Computed values

Task: estimate the r²SCAN+rVV10 result for W(NtBu)2(NMe2)2 adsorbed on chlorinated monoclinic HfO2(-111), with 2.3 terminal Cl and 6.9 bridging Cl per nm² (0.57 intact molecules per nm²).
Answer: net Bader charge on the adsorbate 0.03 e and vacuum level shift on adsorption -0.16 eV

Task: estimate the RPBE on rescaled r²SCAN geometries result for a freestanding 0.61-nm-thick (111)-oriented thin film of TiN (titanium(III) nitride) (space group Fm-3m) (5-atomic-layer slab, Ti termination on both surfaces, 300 K, current ∥ [10-1]) (remark: not checked against measurements).
Answer: ballistic conductance per width (Fermi level shifted by -0.2 eV) 6.43 G₀/nm, ballistic conductance per width (Fermi level shifted by -0.1 eV) 5.57 G₀/nm, ballistic conductance per width (Fermi level shifted by +0.1 eV) 5.13 G₀/nm and ballistic conductance per width (Fermi level shifted by +0.2 eV) 5.60 G₀/nm